Simulation summary

Compound	Symmetry	System	Method	Remark	E_surf [J/m^2]
IrPt3Ni3	R-3	(10-11) surface, 11.0 Å film	r2SCAN+rVV10	doubtful: it includes the strain energy of another functional's geometry	2.7
ScAlGe	C2/m	(100) surface, 12.3 Å film	HSE12+SOC	doubtful: it includes the strain energy of another functional's geometry	1.1
CdSSe4Zn4 (100)	I-4m2	8.0 Å thick	HSE12	doubtful: it includes the strain energy of another functional's geometry	0.4
Pb8Te (001)	I4/mmm	5.0 Å thick	PBEsol	-	0.3
MoP4Ta2W (11-20)	P-6m2	8.1 Å thick	SevenNet-0 (machine-learned potential)	-	1.4
Al2In4Sr3 (010)	C2/m	4.9 Å thick	vdW-DF	doubtful: it includes the strain energy of another functional's geometry	0.7
Pd2Cu2Sn	C2/m	(010) surface, 8.0 Å film	PBEsol	-	1.5
InLa2Pd2 (100)	P4/mbm	7.8 Å thick	r2SCAN+SOC	doubtful: it includes the strain energy of another functional's geometry	1.2